Calculated properties

amorphous indium gallium zinc oxide with an atomic ratio of In:Ga:Zn = 2:3:1, In atom (bonded to 6 O and 1 H; to 6 O without the defect; 2.06 Å from the defect) at an O vacancy holding one H (charge +1; as H on metal; the missing O was bonded to 3 In and 1 Ga; nearest metals In at 2.3 Å, In at 2.4 Å, Ga at 2.4 Å, In at 2.5 Å and Ga at 2.8 Å) by r2SCAN (remark: such values missed their lab check, which had only other elements; a learned potential made the glass) → ¹¹⁵In quadrupole coupling C_Q (eQV_zz/h) -180 MHz, quadrupole asymmetry parameter η 0.77
individual Hf atom on the (100) surface of Al by transition-state theory on r2SCAN+rVV10 (remark: this method missed its lab check on barriers) → rate constant k_hop(25 °C) per path, easiest direction 0.062 s⁻¹, rate constant k_hop(100 °C) per path, easiest direction 34 s⁻¹, rate constant k_hop(250 °C) per path, easiest direction 44000 s⁻¹, rate constant k_hop(400 °C) per path, easiest direction 2.4e+06 s⁻¹
alpha-Ga2O3, lanthanum incorporated on the gallium sublattice, uncharged defect, lanthanum relaxed away from the ideal site by HSE06 → lanthanum–oxygen separation (3 closest O atoms neighbouring La or its initial position) 2.18 Å, La–O stretching force constant for the 3 nearest O atoms among the neighbors of La and of its initial site 11.6 eV/Å², interatomic distance between La and the 4th through 6th closest of the oxygen atoms adjacent to it or to its unrelaxed position 2.52 Å, La–O bond-stretching force constant (4th to 6th closest O atoms among the neighbours of La and of its original site) 2.0 eV/Å²
the reaction PH2* → PH* + H* on Al/Cu-terminated θ-CuAl2(101) by harmonic transition-state theory on optB88-vdW//rev-vdW-DF2 (remark: the same calculation in rev-vdW-DF2 missed its lab check on barriers) → log₁₀ of the forward rate constant kf (s⁻¹) at 200 °C 5.9, log₁₀ of the forward rate constant kf (s⁻¹) at 300 °C 7.2, log₁₀ of the forward rate constant kf (s⁻¹) at 400 °C 8.1, log10 of the reverse rate coefficient in s⁻¹ per surface site at 300 °C, for unit coverages of the reacting species 5.2
an extra Ge atom in hydrogenated amorphous carbon (a-C:H) with 36% H, charge +1, Fermi level at mid-gap, mean over cells' lowest sites by HSE06 on r2SCAN geometries (remark: not checked against measurements; the glass is a bond-switching model; charge or spin leaves the guest in some cells; the glass settled further in some cells) → incorporation energy relative to an isolated Ge atom -0.02 eV
gallium arsenide (GaAs), tellurium–silicon defect pair (Te_As–Si_As), ground-state configuration in each charge state by r2SCAN → relaxation volume of the defect with charge 0 11.9 Å³, lowest (most negative or least positive) strain derivative of the formation energy among defect orientations, (001) biaxial tension, q = 0 -62 meV/%, maximum dE_f/dε over defect orientations for biaxial tensile strain in the (001) plane, charge state 0 -61 meV/%, strain derivative of the defect formation energy under uniaxial tension along [110], charge state 0 -30 meV/%
lone Cu adatom at a step of V(110) whose edge runs along a close-packed row by transition-state theory on r2SCAN+rVV10 with PBEsol's prefactor (remark: this method missed its lab check on barriers; the program warned about an electronic state) → single-path rate of terrace migration by hopping at 25 °C 2e+07 s⁻¹, single-path rate of terrace migration by hopping at 100 °C 1.9e+08 s⁻¹, single-path rate of terrace migration by hopping at 250 °C 2.5e+09 s⁻¹, single-path rate of terrace migration by hopping at 400 °C 1e+10 s⁻¹
orthorhombic titanium silicide (TiSi) [Pnma], ruthenium incorporated on the silicon sublattice, Δμi ≤ 0 and vacancy E_f ≥ 0 as the only bounds on the rich limits, no limits from other compounds by RPBE on r2SCAN geometries (remark: not checked against measurements) → heat of solution of bulk ruthenium at the Ti-rich limit -0.03 eV, heat of solution of bulk ruthenium at the Si-rich limit 1.45 eV
Pca2₁ Hf0.5Zr0.5O2 with 3.12% Sr on cation sites, compensated by vacancies on 1.56% of O sites, (111) film, +3% biaxial strain, Zr16Hf15SrO63 SQS cell, homogeneous polarization switching with polar and spacer layers interchanged by PBEsol (remark: not checked against measurements) → ΔEsw (switching barrier) 54.8 meV per formula unit, energy of the switched state referenced to the as-built state, dopants staying on the same sites 7.1 meV per formula unit, switched charge density along c divided by two (Ps) 41.3 μC cm⁻²
vitreous TiO2, reaction Ti-O + CH3OH → Ti-OCH3 + H-O of one molecule with one Ti-O bond, scission of a representative 1.95 Å bond, with 6 O around the attacked titanium and 3 Ti around the leaving oxygen, whose other bonds lie 107° and 135° from it by r2SCAN+rVV10 (remark: barely checked against measurements; a learned potential made the glass; other bonds change too; probably about 0.2 eV too low, to judge by coupled cluster on molecules; the search is unsure in glasses with a metal; includes the molecule's move from another atom, where it may react more easily; the attacked bond doesn't fully break; a higher saddle may lie on the way) → energy barrier relative to the most stable pre-reaction complex at the bond 0.97 eV
CH2OH* → CHOH* + H* over the clean Al-terminated D023-ZrAl3(110) surface by rev-vdW-DF2 (remark: this method missed its lab check) → energy barrier for the surface reaction from the adsorbed initial state 1.41 eV
Ge [Fd-3m], ordered C-for-Ge substitution (1 per 16 Ge sites), cell formula Ge15C, SG F-43m, charge 0, shear plane (111), shear direction [11-2], other σij = 0 by r2SCAN → ΔV/V0 at shear strain γ = 1.4% 0.1 %, ΔV/V0 at shear strain γ = 3.5% 0.1 %, ΔV/V0 at shear strain γ = 7% 0.1 %, ΔV/V0 at shear strain γ = 10.5% -0.1 %, ΔV/V0 at shear strain γ = 14% -0.3 %, ΔV/V0 at shear strain γ = 17.5% -0.5 %
the gas-phase dissociative electron attachment e⁻ + SbCl2(NEt2) → SbCl2 + NEt2⁻ by ωB97M-V//ωB97X-D3(BJ) (remark: not checked against measurements) → 0 K thermochemical threshold energy 1.69 eV
gaseous SiF(NHMe), name: fluoro(methylamido)silicon by binary-encounter-Bethe (BEB) theory on G0W0 levels//ωB97X-D3(BJ) (remark: not checked against measurements) → incident electron energy at maximum ionization cross section 78 eV
amorphous Ga-Zn oxide (Ga:Zn = 1:1), Zn atom (bonded to 4 O at 1.96 to 2.09 Å), defect-free, quenched sample 4 by r2SCAN (remark: such values missed their lab check; a learned potential made the glass) → C_Q(⁶⁷Zn) 12.5 MHz, quadrupole asymmetry parameter η 0.28
monoclinic ZrO2 [P21/c], F on O's site next to Sc on Zr's site, charge 0, on the O site with 3 Zr at 2.05 to 2.16 Å, atom: Sc with 6 O at 2.06 to 2.32 Å and 1 F at 2.18 Å, part of the defect by HSE06 ΔSCF on r2SCAN geometries (remark: such values missed their lab check, which had only other elements) → Sc 2p core-level shift with respect to Sc_Zr in the -1 charge state 0.49 eV